First-principles data

Hg2HfF6 in R3m by r²SCAN -> total magnetic moment per atom 0.00 μB per atom
ScHf2S4 in Amm2 by r²SCAN -> total magnetic moment per atom 0.00 μB per atom
PtSnSe in Pca21 by PBE -> total magnetic moment per atom 0.00 μB per atom
Sr2Pd2Al in Fdd2 by r²SCAN -> total magnetic moment per atom 0.00 μB per atom
Nd3AgSiSe7 in P6_3 by r²SCAN+rVV10 (remark: 4f moments left out) -> total magnetic moment per atom 0.00 μB per atom
alpha-germanium selenide by vdW-DF-cx -> total magnetic moment per atom 0.00 μB per atom
Nb5Au2Cd in P4/mmm by r²SCAN -> total magnetic moment per atom 0.00 μB per atom
LiAlB2 in R-3m by r²SCAN -> total magnetic moment per atom 0.00 μB per atom
monoclinic N2O4 in P21/c by r²SCAN+D4 -> total magnetic moment per atom 0.00 μB per atom
LuAl3O6 in R3 by r²SCAN -> total magnetic moment per atom 0.00 μB per atom
Na4WO5 in P-1 by HSE06 -> total magnetic moment per atom 0.00 μB per atom
tantalum diselenide in Fd-3m by r²SCAN -> total magnetic moment per atom 0.00 μB per atom
Li6SrIr in R-3m by r²SCAN -> total magnetic moment per atom 0.00 μB per atom
LiAuAs in F-43m by r²SCAN -> total magnetic moment per atom 0.00 μB per atom
Sc3SbN in Pm-3m by r²SCAN -> total magnetic moment per atom 0.00 μB per atom
LaIrC in P2_13 by r²SCAN -> total magnetic moment per atom 0.00 μB per atom
Rb2HgTe2 in C2/m by r²SCAN+rVV10 -> total magnetic moment per atom 0.00 μB per atom
Ti2Ni3Pt3 in P6_3/mmc by r²SCAN -> total magnetic moment per atom 0.00 μB per atom
GdNi3B2 in P6/mmm by r²SCAN -> total magnetic moment per atom 1.30 μB per atom
BaIr3Zn2 in P6/mmm by PBE -> total magnetic moment per atom 0.00 μB per atom
AgHg2AsO4 in Pbam by r²SCAN -> total magnetic moment per atom 0.00 μB per atom
KLiHgS2 in I-4m2 by r²SCAN+rVV10 -> total magnetic moment per atom 0.00 μB per atom
TlAgCdSe2 in P6_3mc by r²SCAN+rVV10 -> total magnetic moment per atom 0.00 μB per atom
calcium fluoroberyllate in I4_1/a by r²SCAN -> total magnetic moment per atom 0.00 μB per atom
LaPdSi3 in Cmmm by r²SCAN+rVV10 -> total magnetic moment per atom 0.00 μB per atom
TiReTc2 in Fm-3m by r²SCAN -> total magnetic moment per atom 0.00 μB per atom
YZrAs2 in R-3m by r²SCAN -> total magnetic moment per atom 0.00 μB per atom
Cs2LiAlF6 in R-3m by r²SCAN -> total magnetic moment per atom 0.00 μB per atom
CsAu2F7 in P1 by r²SCAN -> total magnetic moment per atom 0.00 μB per atom
LaIrSe in P4/nmm by r²SCAN (remark: the magnetic order is undecided) -> total magnetic moment per atom 0.27 μB per atom
CaCdO2 in I4_1/amd by r²SCAN -> total magnetic moment per atom 0.00 μB per atom
Li4CdO3 in I-4m2 by r²SCAN+rVV10 -> total magnetic moment per atom 0.00 μB per atom